Si₃Ge:N (P-4m2, [N] = 2.5×10²⁰ cm⁻³, 0.694% of Si sites), ordered-alloy host, neutral dopant superlattice, 4 Si nearest neighbors, lattice fixed at the undoped r2SCAN value, C_s site, without SOC / DFT (r2SCAN) (remark: not checked against measurements) / share of the conduction band edge on N: 0.0 % / spin splitting of the conduction band edge (minority minus majority): 0.004 eV